First-principles data

* hafnium zirconate (space group P2₁), substitutional Rh impurity at the Hf site, chemically ordered alloy, elemental reservoirs (Δμ_i = 0 for all species): r2SCAN with HSE06 band edges (remark: not checked against measurements) midgap formation energy 9.34 eV, favored charge state for the Fermi level at the gap center -1 e